Calculated properties

Within r2SCAN+rVV10, the (0 0 1) Tl₃GeTe₃ surface (#2) is found to have a surface energy σ of 0.31 J m⁻².